Calculated properties

Within LDA, Sc-substituted polar orthorhombic HfO₂ with Sc on 6.25% of cation sites and 1.56% of the O sites vacant to compensate it ((111) epitaxial film, -3% biaxial strain, alloy modeled by one Hf₃₀Sc₂O₆₃ SQS) (remark: not checked against measurements) is found to have a calculated electronic band gap (counting any defect levels) of 3.4 eV.
wurtzite GaN with In on 8.33% of the cation sites ((0001) film at +3% biaxial strain, one quasi-random Ga44In4N48 cell, uniform polarization reversal through the layered hexagonal structure) was studied in HSE06 on r2SCAN+rVV10 geometries, where its calculated electronic band gap (at the transition state) equals 2.6 eV.
Within LDA, zb-GaN:Li,P with Li on 12.5% and P on 12.5% of cation sites (σ = 0, single SQS configuration, Ga₃₆Li₆P₆N₄₈) (remark: the same calculation in HSE06 missed its lab check) is found to have a calculated electronic band gap (counting any defect levels) of 1.1 eV.
Within HSE06 on r2SCAN+rVV10 geometries, La,P-codoped polar orthorhombic Hf₀.₅Zr₀.₅O₂ (Pca2₁) with 3.12% La and 3.12% P on the cation sites (zero stress, single Hf₁₅Zr₁₅LaPO₆₄ SQS cell, homogeneous polarization switching with polar and spacer layers interchanged) is found to have a calculated electronic band gap (at the transition state) of 5.5 eV.